Computed values

delta′-NbN (space group P63/mmc), Rh substituting for Nb, 1 in 18
functional: DFT-PBEsol
substitution energy: 3.83 eV

Al₂Cu₃Y (space group P6/mmm, no. 191), Y_Al⁰ center, 54 atoms per supercell
functional: hybrid DFT (HSE06)
density of states within about 0.4 eV of the Fermi level: 0.348 states/eV per atom

ZnHgMgTe₃(010) surface (space group Cm, no. 8), 4.5 Å thick film
functional: r2SCAN+D4
surface energy: 0.30 J/m²

B1 USb
functional: optB88-vdW
density of states within about 0.4 eV of the Fermi level: 3.119 states/eV per atom
spin polarisation near the Fermi level: 81.76 %
largest spin moment on one atom: 2.381 μB
experiment: ordered moment 2.82 μB (for U, antiferromagnetic)